[DFT-HSE06] ScBaSiF (space group P4/nmm, #129), (100) plane strained biaxially by -1.5%: computed smallest direct gap = 1.422 eV, energy relative to the unstrained cell = 3.238 meV/atom, mean in-plane stress, positive in tension = -1.398 GPa